First-principles data

FeCo3 (Fm-3m) was studied in r²SCAN, where its enthalpy of formation equals -0.08 eV/atom. monoclinic InGa2AlO6 (C2/c, no. 15) was studied in r²SCAN, where its enthalpy of formation equals -2.30 eV/atom. Within r²SCAN, orthorhombic SrAl2C2 (Fddd, no. 70) is found to have an enthalpy of formation of -0.24 eV/atom. Within r²SCAN, orthorhombic K3BaTcSb3F24 (Pmm2, no. 25) is found to have an enthalpy of formation of -2.86 eV/atom. Within r²SCAN, monoclinic In2SiO5 (P21/c, no. 14) is found to have an enthalpy of formation of -2.24 eV/atom. monoclinic Ag16Cd7GaMoSi7Te8Se24 (Cm, no. 8) was studied in r2SCAN+rVV10, where its enthalpy of formation equals -0.32 eV/atom. Ba4Nb12O19 (Cmmm) was studied in r²SCAN, where its enthalpy of formation equals -2.69 eV/atom. Within r²SCAN, tetragonal Ba2Sc2GeO3 (P4/nmm, no. 129) is found to have an enthalpy of formation of -2.50 eV/atom. Within r²SCAN, TiW2Cd (P4/nmm) is found to have an enthalpy of formation of -0.02 eV/atom. tetragonal Ba6Mg2MnHfMo2O18 (I4/mmm, no. 139) was studied in r2SCAN+U, where its enthalpy of formation equals -2.94 eV/atom. Within r²SCAN, Li2Ca2MgSn2Te6 (R3m) is found to have an enthalpy of formation of -1.08 eV/atom. tetragonal La2TiWO7Cl2 (P42/m, no. 84) was studied in r²SCAN, where its enthalpy of formation equals -3.03 eV/atom.